Simulation summary

Mn4FeNi15 in P4/mmm by BEEF-vdW -> near-Fermi-level density of states (DOS, window half-width ≈ 0.4 eV) 0.923 states/eV per atom, spin polarisation in the vicinity of the Fermi level -4.44 %, largest on-site spin moment 3.256 μ_B
tetragonal TiNb2Ru3 in #123 by r2SCAN meta-GGA -> near-Fermi-level density of states (DOS, window half-width ≈ 0.2 eV) 0.948 states/eV per atom
trigonal HfZrSe2Te2 in #164, neutral Zr vacancy (V_Zr), 48-site supercell, all Δμ = 0 relative to the elemental phases by PET-OMat-S (machine-learned potential) (remark: doubtful: it includes the strain energy of another functional's geometry) -> ΔEf 4.43 eV
monoclinic Rh5NiIn6 in #10, (001) slab, 13.7 Å thick film by HSE06 hybrid DFT -> calculated VBM–CBM gap 0.00 eV
CoPt4, (10-11)-oriented film, approximately 7 Å thick, {733} in cubic notation, with iridium replacing the outermost platinum by mBEEF -> total magnetic moment per atom 0.63 μ_B/atom
orthorhombic Rb2RhCo2S4 in #69, (110) slab, 7.4 Å thick film by PET-OMat-S (machine-learned potential) -> surface energy per unit area 0.72 J/m²
tetragonal TaNbW4Mo2 in #115, neutral Ta vacancy (V_Ta), 32 atoms per supercell by HSE06 hybrid DFT -> near-Fermi-level density of states (DOS, window half-width ≈ 0.4 eV) 0.464 states/eV per atom
tetragonal Cs3LaI6 in #84, substitutional Cl on the I site (Cl_I) (5-fold site), 1/24 substitution by DFT-LDA -> calculated maximum bandgap in the neighbourhood of the Fermi energy 3.256 eV, calculated energy separation between the highest filled and lowest empty states 3.256 eV
trigonal Sr2PtIn6 in #164, (10-10) slab, 11.4 Å thick film by HSEsol (remark: doubtful: it includes the strain energy of another functional's geometry) -> surface energy per unit area 0.61 J/m²
orthorhombic MnBiS2Cl in #62, neutral Bi-on-Mn antisite defect (Bi_Mn), 40-site supercell, all Δμ = 0 relative to the elemental phases by MACE-MPA-0 (machine-learned potential) (remark: not the ground state) -> ΔEf 0.93 eV
KCa2O6I in R3, neutral Ca vacancy (site 1 of 2), 40-atom cell by BLYP -> net spin magnetisation per cell 2 μ_B, largest on-site spin moment 0.299 μ_B
tetragonal MgTi2Sn in #123, substitutional Au on the Mg site (Au_Mg), 1/8 substitution by vdW-DF2 -> near-Fermi-level density of states (DOS, window half-width ≈ 0.4 eV) 1.045 states/eV per atom
orthorhombic RuAgCuO4 in #74, neutral Ag-on-Ru antisite defect (Ag_Ru), 28 atoms per supercell by r2SCAN meta-GGA (remark: doubtful) -> near-Fermi-level density of states (DOS, window half-width ≈ 0.4 eV) 0.389 states/eV per atom, spin polarisation in the vicinity of the Fermi level 13.12 %, net spin magnetisation per cell 3.126 μ_B, largest on-site spin moment 1.429 μ_B
orthorhombic In5Al in #65, (100) slab, 10.1 Å thick film by PET-OMat-S (machine-learned potential) (remark: doubtful: this method may have relaxed the cell to another structure than the given one) -> surface energy per unit area 0.29 J/m²
tetragonal LaCoNiAs2 in #119, (100) slab, 8.1 Å thick film by HSE06 hybrid DFT (remark: doubtful: it includes the strain energy of another functional's geometry) -> surface energy per unit area 1.17 J/m²
monoclinic Mg2Hg2ZnCd3S8 in #6 by DFT (PBEsol) (remark: doubtful: it relaxed to a cell whose proportions differ from the given one's by over 8%) -> effective mass of electrons 0.12 mₑ
trigonal HfTi3C2As2 in #156, (11-20) slab, 8.0 Å thick film by TM -> calculated VBM–CBM gap 0.00 eV
rhombohedral Ba3Y4O9 in #146, substitutional Au on the Y site (Au_Y) (site 4 of 4), 25% Au-doped by RS-DDH -> calculated energy separation between the highest filled and lowest empty states 2.996 eV, net spin magnetisation per cell 2 μ_B, largest on-site spin moment 0.930 μ_B
tetragonal MgCoGe in #129 by HSE06 hybrid DFT (remark: doubtful: it includes the strain energy of another functional's geometry) -> E_f -0.13 eV per atom
trigonal Zr3CuAl3Si2 in #157, neutral Zr-on-Cu antisite defect (Zr_Cu), 54-site supercell, all Δμ = 0 relative to the elemental phases by TM (remark: doubtful: it includes the strain energy of another functional's geometry) -> ΔEf 3.18 eV
tavorite-type FeSO4F in #15, substitutional Mn on the Fe site (Mn_Fe), 1/4 substitution by r²SCAN+rVV10 (remark: not the ground state) -> substitution energy E_sub -0.96 eV
monoclinic YSc5AlN7 in #8, neutral Sc vacancy (V_Sc) (site 3 of 5), 42 atoms per supercell by AK13 (remark: doubtful: the moment doesn't fit the electron count, so bands are partly filled on this k-mesh) -> net spin magnetisation per cell 1.254 μ_B, largest on-site spin moment 0.554 μ_B
Ta2BP in P63/mmc by DFT-LDA -> near-Fermi-level density of states (DOS, window half-width ≈ 0.4 eV) 0.236 states/eV per atom
monoclinic Ba2Sr6Ca in #12 by DFT (PBEsol) -> B0 12 GPa